Simulation summary

La3Ge4 (Immm, No. 71); r²SCAN; mean Bader charge (La) 1.33 e; mean Bader charge (Ge) -1.00 e
Ti3Ni2Cu3 (P-62m); r²SCAN; mean Bader charge (Ti) 1.40 e; mean Bader charge (Ni) -1.24 e; mean Bader charge (Cu) -0.57 e
Pd12ZnBi3 (P4/mmm, No. 123); r²SCAN; mean Bader charge (Pd) -0.22 e; mean Bader charge (Zn) 0.53 e; mean Bader charge (Bi) 0.70 e
CoInTiS3 (P2_1/m, No. 11); r²SCAN; mean Bader charge (Co) 0.62 e; mean Bader charge (In) 0.70 e; mean Bader charge (Ti) 1.77 e; mean Bader charge (S) -1.03 e
Na4AuPu3S8 (C2/m, No. 12); r²SCAN; mean Bader charge (Na) 0.86 e; mean Bader charge (Au) 0.37 e; mean Bader charge (Pu) 1.87 e; mean Bader charge (S) -1.18 e
BaCaCuGe3 (Fmmm, No. 69); r²SCAN; mean Bader charge (Ba) 1.23 e; mean Bader charge (Ca) 1.42 e; mean Bader charge (Cu) -0.32 e; mean Bader charge (Ge) -0.78 e
SrGa2Ge (Pnma, No. 62); r²SCAN; mean Bader charge (Sr) 1.36 e; mean Bader charge (Ga) -0.37 e; mean Bader charge (Ge) -0.63 e
Lu2Co17 (P6_3/mmc, No. 194); r²SCAN; mean Bader charge (Lu) 1.65 e; mean Bader charge (Co) -0.19 e
FeNi3B2 (Fmm2, No. 42); r²SCAN; mean Bader charge (Fe) 0.57 e; mean Bader charge (Ni) 0.04 e; mean Bader charge (B) -0.34 e
IrIn6Ge2 (P-62m, No. 189); r²SCAN; mean Bader charge (Ir) -1.39 e; mean Bader charge (In) 0.45 e; mean Bader charge (Ge) -0.67 e
CaNi2Zn10 (Fmmm, No. 69); r²SCAN; mean Bader charge (Ca) 1.36 e; mean Bader charge (Ni) -0.39 e; mean Bader charge (Zn) -0.06 e
Sr2RhPt3As4 (P-4m2, No. 115); r²SCAN; mean Bader charge (Sr) 1.44 e; mean Bader charge (Rh) -0.31 e; mean Bader charge (Pt) -0.74 e; mean Bader charge (As) -0.09 e
VMoSe2S2 (P-6m2); r²SCAN+rVV10; mean Bader charge (V) 1.53 e; mean Bader charge (Mo) 1.04 e; mean Bader charge (Se) -0.50 e; mean Bader charge (S) -0.78 e
Mg2PdSn (Pmmn, No. 59); r²SCAN; mean Bader charge (Mg) 1.56 e; mean Bader charge (Pd) -1.77 e; mean Bader charge (Sn) -1.35 e
SrSiH6 (R-3m, No. 166); r²SCAN; mean Bader charge (Sr) 1.55 e; mean Bader charge (Si) 2.82 e; mean Bader charge (H) -0.73 e
ZnP3 (Pmmn, No. 59); r²SCAN; mean Bader charge (Zn) 0.67 e; mean Bader charge (P) -0.22 e